Calculated properties

(2×1)-reconstructed Si(100) surface with each dimer atom capped by a single H, band of the antisymmetric Hf-Cl stretch of Cl bonded to Hf (2 modes per cell) at the reacting site after the step Si-H* + HfCl4 → Si-HfCl3* + HCl, 1.2 nm² surface cell / GGA-PBEsol (remark: not checked against measurements; the product may have lower forms; rough, from few k-points) / infrared intensity (per cell, summed over both in-plane directions) 180 km/mol